Calculated properties

formula; space group; case; theory; remark; result
InAlN2; P3m1; +1.6% biaxial strain in the (0001) plane; PBE; -; "energy relative to the unstrained structure 5.763 meV atom⁻¹; average of the two in-plane principal stresses (tension taken as positive) 4.604 GPa"
α-B; -; -2.4% (10-10) biaxial strain, out-of-plane dimension fixed; PET-OMAD-S (machine-learned potential); -; "energy relative to the unstrained structure 15.17 meV atom⁻¹; average of the two in-plane principal stresses (tension taken as positive) -14.81 GPa"
GaSb-I; -; +1.5% equibiaxial strain in (110); PBE+D3; -; "energy relative to the unstrained structure 3.918 meV atom⁻¹; average of the two in-plane principal stresses (tension taken as positive) 1.512 GPa"
rock-salt BaSe; Fm-3m; +1.5% biaxial strain in the (001) plane; PBE; -; "energy relative to the unstrained structure 4.191 meV atom⁻¹; average of the two in-plane principal stresses (tension taken as positive) 1.217 GPa"
Zn2SeTe; No. 115; -3.6% equibiaxial strain in (001); Stillinger-Weber (force field); -; "energy relative to the unstrained structure 26.19 meV atom⁻¹; average of the two in-plane principal stresses (tension taken as positive) -4.744 GPa"
tetragonal InLiO2; -; +2% equibiaxial strain in (001); PBE+D3; -; "energy relative to the unstrained structure 5.321 meV atom⁻¹; average of the two in-plane principal stresses (tension taken as positive) 3.758 GPa"
cubic LiI; -; +1% uniaxial strain parallel to [001]; PBEsol; -; "energy relative to the unstrained structure 0.250 meV atom⁻¹; uniaxial stress (tension positive) 0.358 GPa"
body-centered cubic Mo; -; +2% uniaxial strain parallel to [111]; spline MEAM (force field); -; "energy relative to the unstrained structure 4.826 meV atom⁻¹; uniaxial stress (tension positive) 4.854 GPa"
NiAs-type PtSn; P63/mmc; -2.4% biaxial strain in the (0001) plane; CHGNet 0.3.0 (machine-learned potential); doubtful: it relaxed to a cell whose proportions differ from the given one's by over 8%; "energy relative to the unstrained structure 7.006 meV atom⁻¹; average of the two in-plane principal stresses (tension taken as positive) -2.341 GPa"
Ba2NH; No. 166; +1% equibiaxial strain in (0001); RPBE; -; "energy relative to the unstrained structure 1.325 meV atom⁻¹; average of the two in-plane principal stresses (tension taken as positive) 0.808 GPa"
zinc-blende BP; F-43m; -1% uniaxial strain along [110]; PBEsol; -; "energy relative to the unstrained structure 1.447 meV atom⁻¹; uniaxial stress (tension positive) -3.932 GPa"
B2 AuLu; -; +3% (001) biaxial strain, out-of-plane dimension fixed; PBE+D3(BJ); doubtful; energy relative to the unstrained structure 25.70 meV atom⁻¹
zinc-blende InP; F-43m; +1.5% uniaxial strain along [001]; PBEsol; -; "energy relative to the unstrained structure 1.022 meV atom⁻¹; uniaxial stress (tension positive) 0.884 GPa"
fcc Al; -; +1.5% equibiaxial strain in (001); EAM (force field); -; "energy relative to the unstrained structure 2.520 meV atom⁻¹; average of the two in-plane principal stresses (tension taken as positive) 1.618 GPa"
YSeH; No. 187; +2.4% uniaxial strain parallel to [11-20]; AM05; -; "energy relative to the unstrained structure 4.550 meV atom⁻¹; uniaxial stress (tension positive) 3.681 GPa"
zinc-blende GaP; No. 216; -3% equibiaxial strain in (111); GFN1-xTB (tight binding); -; "energy relative to the unstrained structure 20.69 meV atom⁻¹; average of the two in-plane principal stresses (tension taken as positive) -5.163 GPa"
LiC; No. 71; -0.8% equibiaxial strain in (001); WC; -; "energy relative to the unstrained structure 0.604 meV atom⁻¹; average of the two in-plane principal stresses (tension taken as positive) -1.074 GPa"
rhombohedral NbKO3; -; -1.5% equibiaxial strain in (0001); PET-MAD-S 1.6+D3(BJ) (machine-learned potential); -; "energy relative to the unstrained structure 4.851 meV atom⁻¹; average of the two in-plane principal stresses (tension taken as positive) -4.136 GPa"
Si2GeSn; No. 25; +2.25% (001) biaxial strain, out-of-plane dimension fixed; LDA; -; "energy relative to the unstrained structure 11.74 meV atom⁻¹; average of the two in-plane principal stresses (tension taken as positive) 3.432 GPa"
B3 AlSb; -; +3% uniaxial strain parallel to [110]; revPBE+D3; -; "energy relative to the unstrained structure 6.536 meV atom⁻¹; uniaxial stress (tension positive) 2.306 GPa"
stishovite (SiO2); No. 136; +2% uniaxial strain parallel to [100]; BKS (force field); -; "energy relative to the unstrained structure 4.825 meV atom⁻¹; uniaxial stress (tension positive) 10.11 GPa"
zinc-blende CdS; No. 216; +1.5% equibiaxial strain in (110); LDA; -; "energy relative to the unstrained structure 2.992 meV atom⁻¹; average of the two in-plane principal stresses (tension taken as positive) 1.461 GPa"
Pt; No. 225; +3% equibiaxial strain in (001); SevenNet-l3i5 (machine-learned potential); -; "energy relative to the unstrained structure 13.12 meV atom⁻¹; average of the two in-plane principal stresses (tension taken as positive) 4.067 GPa"
wurtzite GeC; No. 186; +1% equibiaxial strain in (0001); PET-OMAD-S+D3(BJ) (machine-learned potential); -; "energy relative to the unstrained structure 3.550 meV atom⁻¹; average of the two in-plane principal stresses (tension taken as positive) 4.760 GPa"